Computed values

Ta<sub>4</sub>NiP [P4/mcc] / r²SCAN / bulk modulus B<sub>0</sub> 235 GPa
Ca2HfGeO6 [P21/c], temperature: 300, carriers: electrons, doping: 19 / AMSET in r²SCAN / electron mobility at 300 K (AMSET) 54 cm2/V·s / AMSET thermopower at n = 10¹⁹ cm⁻³ and T = 300 K -248 μV K⁻¹ / maximum n-type power factor at 300 K (AMSET) 15.7 μW/(cm K²)
tetragonal RuO<sub>2</sub>(100)/cubic ThO<sub>2</sub>(110) interface / r²SCAN+rVV10 with HSE06 band edges (remark: this method failed a lab check: a barrier's change between two metals on one substrate) / electron barrier height 3.64 eV / hole barrier height 2.39 eV
Pnma MoO3(100) on Pm-3m LaAlO3(110) / r²SCAN+rVV10 / work of interfacial separation 0.405 J m-2 / minimum interfacial distance 2.68 Å / dipole potential step across the interface 0.403 eV
In3ClF2 [R3] / an estimate of the branch point (r²SCAN+rVV10) / charge neutrality level above the VBM 0.06 eV
tetragonal TaTe<sub>4</sub>(110)/cubic ZnS(110) interface / r²SCAN+rVV10 with HSE06 band edges (remark: this method failed a lab check: a barrier's change between two metals on one substrate) / electron barrier height 1.73 eV / hole barrier height 1.67 eV
cubic ScAs(100) on top of TiO<sub>2</sub>(100) [P4<sub>2</sub>/mnm] / r²SCAN+rVV10 / minimum interfacial distance 2.07 Å / dipole potential step across the interface -1.16 eV
In0.8125Ga0.1875As/In0.5625Al0.4375As0.75Sb0.25 on In0.875Al0.125As(001) / HSE06+SOC / conduction band step from the first layer to the second layer 0.582 eV / valence band step from the second layer to the first layer 0.00374 eV / calculated E<sub>g</sub>(first layer) 0.351 eV / calculated E<sub>g</sub>(second layer) 0.936 eV
hexagonal WS<sub>2</sub>(0001)/rhombohedral Al<sub>2</sub>O<sub>3</sub>(0001) / r²SCAN+rVV10 with HSE06 band edges / valence band step from the substrate to the film 1.65 eV / conduction band step from the substrate to the film -5.05 eV
Ta<sub>8</sub>CoSi<sub>3</sub> [P4/nnc] / r²SCAN (remark: the magnetic order is undecided) / magnetic moment 0.00 Bohr magnetons per atom
PdSn<sub>4</sub>O<sub>10</sub> [Pmn2<sub>1</sub>] / r²SCAN / magnetic moment 0.00 Bohr magnetons per atom
CdSe/Zn0.375Mg0.625Te on ZnTe(110) / HSE06+SOC / conduction band step from the first layer to the second layer 1.56 eV / valence band step from the second layer to the first layer -0.495 eV / calculated E<sub>g</sub>(first layer) 1.38 eV / calculated E<sub>g</sub>(second layer) 2.44 eV